DFT results

According to HSE06 hybrid DFT, PbAg₂SiS₃Se (P1, No. 1) has a V/N of 23.7 Å³ per atom.
At the WC level, PdIn2 (I4/mcm) shows a lowest q = 0 optical phonon frequency ν_opt (minus sign if imaginary) of 74.76 cm⁻¹.
At the HSE06 hybrid DFT level, ordered MgAl₀.₅Ga₁.₅O₄ (R-3m, No. 166) (+1.5% shear strain between [11-20] and [1-100]) shows a calculated direct band gap of 5.376 eV, a strain energy E_s of 0.736 meV/atom and a shear stress τ of 1.553 GPa.
According to r2SCAN meta-GGA, Hf₂TaMo₃ (Cmm2, No. 35) has an electronic DOS in a window of about ±0.2 eV centered on the Fermi energy of 1.005 states/eV per atom, a free-carrier plasma energy averaged over all directions of 5.884 eV and a direction-averaged ρλ of 7.522 10⁻¹⁶ Ω m².
At the GAM level, Rb4SSe (P4/mmm) (+0.5% biaxial strain in the (001) plane) shows a mean in-plane normal stress in the tension-positive convention of 0.149 GPa.
At the DFT (PBEsol) level, ordered Cd₀.₄Zn₀.₆S₀.₄Se₀.₆ (Imm2, No. 44) (-0.75% uniaxial strain along [010]) (remark: without LO-TO splitting) shows an ω_max(Γ) of 299 cm⁻¹.
At the r2SCAN meta-GGA level, AgCuIn2Te4 (I-42m) (+1% biaxial strain in the (001) plane) (remark: without LO-TO splitting) shows an ω_max(Γ) of 171 cm⁻¹.
At the DFT-LDA level, half-Heusler TiIrAs (F-43m) (at 2 GPa) shows a V/N of 16.5 Å³ per atom.
At the DFT (PBEsol) level, BaAuInGe2 (I4mm) shows an elastic stiffness coefficient c33 of 95.19 GPa, an elastic stiffness coefficient c44 of 34.79 GPa, a free-carrier plasma energy averaged over all directions of 5.291 eV, an intraband plasma frequency ω_p (E ∥ ab) of 5.826 eV, an unscreened plasma frequency along c of 4.013 eV and a direction-averaged ρλ of 16.34 10⁻¹⁶ Ω m².
According to DFT (PBEsol), CuHg2AlSe4 (I-4) has a Voigt–Reuss–Hill shear modulus of 20.38 GPa, a Young's modulus (Voigt–Reuss–Hill average) of 55.00 GPa, an elastic stiffness coefficient c11 of 78.06 GPa, an elastic stiffness coefficient c12 of 53.26 GPa, an elastic stiffness coefficient c13 of 52.62 GPa and an elastic stiffness coefficient c33 of 74.77 GPa.
According to PET-OMat-S (machine-learned potential), NbRhCoNi₃ (R3m, No. 160) (remark: not the ground state) has a Voigt–Reuss–Hill shear modulus of 102.3 GPa, a Young's modulus (Voigt–Reuss–Hill average) of 263.8 GPa, a Γ-point frequency of the computational cell's topmost phonon branch of 406.0 cm⁻¹, an alloy formation enthalpy from the F-43m parent compounds NbRhNi₄ and NbRhCo₄ of 17.00 meV/atom, a ν_H of 0.289 and a polycrystalline longitudinal sound velocity of 5.973 km s⁻¹.
According to mBJ, CaMgIn2I6 (Pm) (remark: doubtful) has an electron effective mass m* of 0.61 mₑ.
According to DFT (PBEsol), CsKPdC2 (P3m1) has a Voigt–Reuss–Hill shear modulus of 13.03 GPa, a Young's modulus (Voigt–Reuss–Hill average) of 34.70 GPa, an elastic stiffness coefficient c11 of 32.79 GPa, an elastic stiffness coefficient c12 of 18.92 GPa and an elastic stiffness coefficient c13 of 12.33 GPa.
At the HISS level, Mo₂RhIr (Pmmm, No. 47) shows a calculated VBM–CBM gap of 0.00 eV.
At the PET-OMAD-S (machine-learned potential) level, Sr₂SeH₂ (I4/mmm, No. 139) shows a formation energy per atom of -1.15 eV/atom.
According to WC, cubic ZrO₂ has a calculated VBM–CBM gap of 3.34 eV. Experiment gives it a band gap of 5.8 eV (cubic fluorite, indirect).
At the PET-OMat-S+D3(BJ) (machine-learned potential) level, TeS (P1, No. 1) (-1% biaxial strain in the (001) plane) shows a V/N of 26.1 Å³ per atom.
At the MACE-MPA-0 (machine-learned potential) level, NbFe₂In (Fm-3m, No. 225) (+2% biaxial strain in the (110) plane, other dimensions held) (remark: without LO-TO splitting) shows an ω_max(Γ) of 186 cm⁻¹.
At the SCAN level, SrO (P42/mnm) (on the lattice of BaO) shows a calculated direct band gap of 2.305 eV. Experiment gives unstrained SrO (phase not stated) a smallest direct gap of 5.79 eV (2 K, at X).
At the r2SCAN+D3(BJ) level, VF₂Cl₂ (P2/c, No. 13) (at 4.5 GPa) shows a calculated VBM–CBM gap of 0.20 eV.
At the DFT (PBEsol) level, Ba₂La₂O₅ (C2/m, No. 12) shows a V/N of 19.1 Å³ per atom.
At the OFR2 level, PbCd₃Se₂Te₂ (Cm, No. 8) shows a formation energy per atom of -0.49 eV/atom.
According to DFT-LDA, B₂PN (R3m, No. 160) has a direction-averaged hole mass m_h (harmonic mean) of 0.306 mₑ.
According to r2SCAN+rVV10, ordered Al₀.₅Ga₀.₅P₀.₂₅As₀.₅Sb₀.₂₅ (P1, No. 1) has a V/N of 23.4 Å³ per atom.
According to r2SCAN meta-GGA, ordered Zn₀.₂Cd₀.₈S₀.₄Se₀.₆ (Imm2, No. 44) (remark: without LO-TO splitting) has an ω_max(Γ) of 286 cm⁻¹.
According to r2SCAN meta-GGA, ordered SrZr₀.₅Ti₀.₅O₃ (C2/m, No. 12) (-1.6% biaxial strain in the (001) plane) has a longest Sr bond length in the first coordination shell of 2.619 Å and an ε_⊥ (normal to the (001) plane) of 1.210 %.
At the r2SCAN meta-GGA level, A15 Ti₃Au shows a total EPC strength λ of 0.417 and a mean free path of electrons at 300 K of 3.351 nm.
At the r2SCAN meta-GGA level, Hg₃BiClI₂ (Pm, No. 6) shows a formation energy per atom of -0.38 eV/atom.
At the optPBE-vdW level, ordered In₀.₅Ga₀.₅P₀.₂₅As₀.₇₅ (R3m, No. 160) (remark: without LO-TO splitting) shows an ω_max(Γ) of 302 cm⁻¹.
At the DFT (PBEsol) level, GaAl₃N₃P (Amm2, No. 38) (remark: without LO-TO splitting) shows an ω_max(Γ) of 595 cm⁻¹.
At the BEEF-vdW level, LaZn₃Ge (I4mm, No. 107) shows a V/N of 20.1 Å³ per atom.
According to optB88-vdW, Sr₂MoH₂ (Fmmm, No. 69) has a magnetic moment per atom of 0.80 μB per atom.